Computed values

| crystal | symmetry | theory | remark | activation energy for NH₃* dissociation (ML potential energies and geometries) [eV] | E_TS for NH₃ dissociation (relaxed and evaluated with an ML potential) [eV] | NH₃ dissociation final-state energy E_FS (adjacent fragments, ML potential energies and geometries) [eV] |
|---|---|---|---|---|---|---|
| Sc₃ZrO (100) surface | P4/mmm | PET-MAD, on structures that it relaxed and DFT didn't | on the ScZr side of (100), next to Sc and Zr | 0.65 | -0.298 | -2.54 |